Simulation summary

formula  space group  system  method  remark  result
amorphous In-Zn oxide (In:Zn = 1:1)  -  In atom (bonded to 5 O; 3.13 Å from the defect) at an O vacancy holding two H (charge +2; as one H on metal and a hydroxyl; the missing O was bonded to 3 In and 1 Zn; nearest metals Zn at 1.9 Å, In at 2.2 Å, In at 2.2 Å, In at 2.7 Å and Zn at 3.3 Å)  r²SCAN  such values missed their lab check, which had only other elements; a learned potential made the glass; the structure isn't a minimum in HSE06  ¹¹⁵In nuclear quadrupole coupling constant (C_Q) -305 MHz; asymmetry parameter η of the electric field gradient tensor 0.14
wurtzite-type AlN with scandium substituted on 27.1% of the cation sites  -  (0001) epitaxial film, biaxial strain of -1%, alloy modelled by one Al35Sc13N48 SQS, spatially uniform P reversal passing through hexagonal BN-like layers  r²SCAN  the same calculation in r2SCAN+rVV10 missed its lab check; real films switch at far lower fields  ideal coercive field from the steepest point of the switching energy profile, forward 31.0 MV/cm; intrinsic coercive field from the maximum slope of the switching path, backward 30.6 MV/cm
β-Si3N4(0001) with 6.0 NH2 and 6.0 NH per nm²  -  band of the wag of NH2 bonded to two Si (one mode per cell) at the reacting site after the step N-MoF5* + NH3 → N-MoF4(NH2)* + HF (earlier: MoF6 binds at N-H and loses F as HF; one surface proton had also moved), 1.5 nm² cell  GGA-PBEsol  not checked against measurements; the product may have lower forms  IR intensity per cell with the field normal to the surface 8.9 km/mol
amorphous InGaZnO4 generated with a cooling rate of 3 K/ps  -  O atom (bonded to 1 Ga and 2 Zn; 2.81 Å from the defect) at interstitial H (charge +1; as a hydroxyl; nearest metals In at 2.3 Å, Zn at 2.4 Å, Zn at 2.4 Å, Ga at 2.7 Å and In at 2.8 Å)  r²SCAN  such values missed their lab check; a learned potential made the glass; includes a lasting rearrangement of the glass  NQCC C_Q for ¹⁷O 3.57 MHz; asymmetry parameter η of the electric field gradient tensor 0.07
CuAu-ordered Ga0.5Al0.5As  P-4m2, no. 115  point defect Sn_Al, ordered compound, μ_i set to the pure elements  r2SCAN with HSE06 band edges  not checked against measurements  energy of defect formation with the Fermi level at the gap centre 1.35 eV; favoured charge state with the Fermi energy at the middle of the band gap 1 e
gas-phase ion-pair formation e⁻ + BMeI2 → BI2⁺ + CH3⁻ + e⁻  -  -  PBE0-D3(BJ)//ωB97X-D3(BJ)  not checked against measurements  thermochemical onset at 0 K 11.23 eV
bixbyite In2O3  Ia-3  S on O's site, net spin 0 μB at charge +6 and 1 μB at charge +5  r²SCAN  it has rearranged away from the named sites; the same atoms are lower as another defect; one charge is never the lowest (negative U); an unsure charge correction  mass-weighted atomic displacement between the relaxed +6 and +5 charge states 7.76 amu^½ Å; maximum atomic displacement between charge states +6 and +5 0.98 angstrom
the gas-phase dissociative ionization e⁻ + MgCl(NHMe) → MgCl⁺ + NHMe + 2 e⁻  -  -  ωB97M-V//ωB97X-D3(BJ)  not checked against measurements  thermochemical onset at 0 K 10.80 eV
Al(C2H5)2Cp adsorbed on Al/Sc-terminated Al3Sc(111)  -  -  r2SCAN+rVV10//rev-vdW-DF2  the same calculation in rev-vdW-DF2 missed its lab check on binding energies  harmonic-oscillator adsorption free energy at 10 Pa, 200 °C -0.20 eV; harmonic-oscillator adsorption free energy at 10 Pa, 300 °C 0.12 eV; harmonic-oscillator adsorption free energy at 10 Pa, 400 °C 0.44 eV
gaseous SiI(OMe)2  -  name: iododimethoxosilicon  binary-encounter-Bethe (BEB) theory on Hartree-Fock orbitals with an ωB97M-V threshold  not checked against measurements  Maxwellian EII rate coefficient at kT_e = 2 eV 6.8e-16 m³/s; Maxwellian EII rate coefficient at kT_e = 3 eV 4.4e-15 m³/s; Maxwellian EII rate coefficient at kT_e = 5 eV 2.5e-14 m³/s; Maxwellian EII rate coefficient at kT_e = 10 eV 1.2e-13 m³/s
amorphous Al2O3 with 7.2×10¹⁴ OH/cm²  -  reaction SiMe2(C2H4CF3)(NMe2) → SiMe2(C2H4CF3)* + NMe2* (SiMe2(C2H4CF3)(NMe2) = (dimethylamino)dimethyl(3,3,3-trifluoropropyl)silane), A = 1.11 nm², P = 10 Pa  transition-state theory on rev-vdW-DF2//r2SCAN+rVV10  this method missed its lab check on sticking probabilities; crowded by its periodic images; one patch of a glass that a learned potential made; other bonds change too; the product can fall back, so it assumes a further step that takes 1 s; the slab has a lower form; with estimated vibrations  log10 of the net turnover frequency in s⁻¹ at 150 °C, neglecting competing reactions -22.4; log10 of the net turnover frequency in s⁻¹ at 250 °C, neglecting competing reactions -21.6; log10 of the net turnover frequency in s⁻¹ at 350 °C, neglecting competing reactions -21.2; log10 of the net turnover frequency in s⁻¹ at 450 °C, neglecting competing reactions -20.8
pristine Ru(0001)  -  reaction [CH3O3S]* + Hf(NMe2)4 → NMe2* + [CH3O3S]Hf(NMe2)3* (Hf(NMe2)4 = tetrakis(dimethylamido)hafnium) at a full inhibitor layer of methanesulfonic acid (bound by MeSO3H → CH3SO3* + ½ H2; 5.7 per nm²), 1.57 nm² periodic slab model  rev-vdW-DF2//r2SCAN+rVV10  not checked against measurements; a surface atom is drawn up, over an unknown barrier; from a constrained structure, not a true saddle; includes a rearrangement of the surface  apparent barrier (transition state vs. separated reactants) 4.69 eV; barrier height measured from the adsorbed state 5.27 eV
Si dangling bond (backed by two O and one Si) with added F near the interface of SiO2 on Si0.75Ge0.25(110) strained to Si  -  a-SiO2 side of interface 1, d = 1.4 Å  HISS  one site in one model; the site was built around H, so may be tight; a lower structure may be missing; not checked against measurements  reaction energy ΔE of passivation by atom exchange with F2 molecules, for a Fermi level in the middle of the Si0.75Ge0.25 band gap (ΔE < 0 if exothermic) -6.03 eV; passivation reaction energy (negative if exothermic) from HF, releasing 1/2 H2 (Fermi level at mid-gap of Si0.75Ge0.25) -2.99 eV
amorphous In-Ga-Zn-O (In:Ga:Zn = 1:1:2)  -  Zn atom (with a share of the trapped electrons; neighbours O at 2.01, 2.15 and 2.22 Å; nearest metal Ga at 2.45 Å; 1.81 Å from the defect) at an O vacancy (charge 0; the missing O was bonded to 1 In, 1 Ga and 2 Zn; nearest metals Zn at 1.8 Å, Ga at 2.1 Å, In at 2.5 Å, Zn at 2.6 Å and Zn at 2.9 Å)  HSE06 on r2SCAN geometries  such values missed their lab check; a learned potential made the glass  QCC C_Q for Zn-67 40.0 MHz; asymmetry parameter η of the electric field gradient tensor 0.31
ion-pair production in the gas phase (e + IrF(NH2) → IrF⁺ + NH2⁻ + e)  -  -  r2SCAN-D4//ωB97X-D3(BJ)  not checked against measurements; a ground state's spin is unsure  thermochemical onset at 0 K 12.76 eV
InGaZnO4 (R3m) containing 3.1×10²¹ cm⁻³ of Tl_Ga defects (25% of Ga sites)  -  non-SOC calculation, crystal with distinct Ga and Zn layers, ordered array of charge-neutral dopants, undoped lattice constants from r2SCAN  HSE06 on r2SCAN geometries  this method missed its lab check  computed bandgap shift upon doping, measured between the host-like band edges -0.366 eV
gas-phase reaction SiF3(NEt2) → SiF3 + NEt2  -  -  r2SCAN-D4//PBE0-D3(BJ)  not checked against measurements  bond dissociation energy at 298 K (as an enthalpy) 402.4 kJ mol⁻¹
interstitial O in amorphous In-Zn oxide (In:Zn = 1:2)  -  at a site where it rests at charge 0 as a peroxide ion, with O bonded to Zn at 1.94 Å, In at 2.29 Å, In at 2.55 Å, and O bonded to Zn at 1.99 Å, In at 2.18 Å, Fermi level at the conduction band minimum, against ½O2  HISS  a learned potential made the glass; not checked against measurements, and a related check on crystals missed; one site in one model  formation energy of the defect in the 0 charge state 1.04 eV; formation energy of the defect in the -2 charge state -2.23 eV
the reaction SiCl2CH2CHCH2* → SiClCH2CHCH2* + Cl* on Co/Si-terminated CoSi(100)  -  -  harmonic transition-state theory on rev-vdW-DF2  this method missed its lab check on barriers  log10 of the forward rate constant in s⁻¹ at 200 °C 9.7; log10 of the forward rate constant in s⁻¹ at 300 °C 10.2; log10 of the forward rate constant in s⁻¹ at 400 °C 10.5; log10 of the reverse reaction rate per site in s⁻¹ at unit coverages and 300 °C 10.1
InAs (F-43m) with Si on 3.12% of the In sites (5.6×10²⁰ cm⁻³)  -  periodic array of neutral dopants, at the undoped r2SCAN+rVV10 lattice, no spin-orbit coupling  LAK on r2SCAN geometries  not checked against measurements; the Fermi level is uncertain; the sampled k-points may miss some valleys  penetration of the Fermi level into the conduction band 1.185 eV
the aqueous reaction H3PO4 + Si(OH)(SiH3)3 → Si(OH)(SiH3)2(OP(O)(OH)2) + SiH4  -  undissociated molecules at 1 mol/L in pure water, no explicit solvent  ωB97M-V/SMD//B3LYP-D4  checked against only a few measurements  ΔG_rxn at 25 °C -96.2 kJ mol⁻¹; electronic energy change of the reaction -98.9 kJ mol⁻¹
Ta  Im-3m, no. 229  Mn hopping between interstitial positions  r²SCAN  -  Bader charge on Mn at the saddle point -1.02 e; transition-state manganese magnetic moment 0.0 μB; relaxation volume at the saddle point 17.1 Å³; shortest Mn-Ta interatomic distance at the saddle point 2.15 angstrom
gaseous c-C4F8  -  name: octafluorocyclobutane  B2GP-PLYP-D3(BJ)//ωB97X-D3(BJ)  -  ionization energy without geometry relaxation 12.05 eV; adiabatic ionization energy 11.33 eV; adiabatic electron affinity E_ea 0.69 eV
gaseous SiH2(OMe)  -  name: dihydrido(methoxo)silicon  ωB97M-V without VV10//ωB97X-D3(BJ)  -  μ 1.24 D
the gas-phase dissociative ionization e⁻ + RuCpMe → RuCp⁺ + CH3 + 2 e⁻  -  -  ωB97M-V//ωB97X-D3(BJ)  not checked against measurements  thermochemical onset at 0 K 8.62 eV
substitutional Mg at a site 1.5 Å below the W(100) surface  -  -  BEEF-vdW on rescaled rev-vdW-DF2 geometries  the same calculation in rev-vdW-DF2 missed its lab check on pure metals  energy to replace one tungsten atom with magnesium using the elemental solids as reservoirs 1.49 eV; E_seg (vs. equivalent site 4.6 Å deep, negative when this site is preferred) -0.20 eV
amorphous In-Ga-Zn-O (In:Ga:Zn = 2:1:3)  -  Zn atom (bonded to 4 O at 1.94 to 2.00 Å), defect-free, melt-quenched sample 1  HSE06 on r2SCAN geometries  such values missed their lab check; a learned potential made the glass  QCC C_Q for Zn-67 21.2 MHz
amorphous In-Ga oxide (In:Ga = 1:5)  -  O atom (neighbours Ga at 1.86 Å (which has 3 O), Ga at 1.86 Å (4 O), Ga at 2.18 Å (4 O); 2.16 Å from the defect) at an O vacancy (charge +1; the missing O was bonded to 3 Ga; nearest metals Ga at 1.2 Å, Ga at 1.8 Å, Ga at 3.3 Å, Ga at 3.6 Å and Ga at 3.6 Å)  r²SCAN  a learned potential made the glass; this form is never the stable one in HSE06  integrated s spin density within the atom's PAW sphere 0.024 electrons; p-projected spin density integrated over the atomic PAW sphere 0.085 electrons
Pca2₁ HfO2 with 12.5% Ti on the cation sites  -  zero stress, single Hf28Ti4O64 SQS, single domain, axis 1 ∥ long axis, axis 3 ∥ P (fluorite reference)  HSE  not checked against measurements  31 component of the piezoelectric strain tensor d -24.6 pm/V; 32 component of the piezoelectric strain tensor d -2.1 pm/V; 15 component of the piezoelectric strain tensor d -12.6 pm/V; 24 component of the piezoelectric strain tensor d 5.0 pm/V
the reaction TaI5* + Al* → TaI4* + AlI* on Al-terminated Al3Ta(110)  -  -  rev-vdW-DF2  close to its periodic image, so may depend on the cell's size  transition-state Ta–I bond length for the bond being broken 3.48 angstrom; length of the forming I-Al bond in the transition state 3.86 angstrom; rigid-slab imaginary frequency at the first-order saddle point, given as a positive number 33 cm⁻¹; net atomic Bader charges summed over the adsorbate in the transition state -1.96 e; zero-point vibrational energy correction to the forward reaction barrier -0.01 eV
reaction Mo(N(CH3)2)4(g) + 2 BH3(g) → Mo(s) + 2 BH2N(CH3)2(g) + 2 CH2NH(g) + 2 CH4(g)  -  -  CCSD(T) with measured sublimation enthalpies  -  heat of reaction at 298 K (ΔH) -4.73 eV
(101) face of alpha-cristobalite SiO2 carrying 4.9 hydroxyls per square nanometre as single silanols  -  C atom (in C9H17HfN2O3; bonded to H and 2 C; C-C 1.34 to 1.49 Å) of the adsorbed product of the step O-Hf(C5H5)(NMe2)2* + O3 → O-Hf(NMe2)2(C5H5O3)* (earlier: HfCp(NMe2)3 binds at O-H and loses NMe2 as HNMe2), areal coverage of 0.61 per square nanometer  r2SCAN+rVV10  the product may have lower forms  bonded C–H distance 1.08 angstrom; Δz above the uppermost heavy atom of the adsorbate-free surface 2.3 angstrom